## Cu substituting for Al at the Σ3 (111)[1-10] symmetric tilt grain boundary in CsCl-type RhAl, one solute atom per 0.61 nm²
RPBE results
remark: not checked against measurements; the fracture surfaces are metastable
Rice-Wang strengthening energy per solute atom (positive = strengthening, negative = embrittling), solute in its most stable site on either fracture surface: 0.47 eV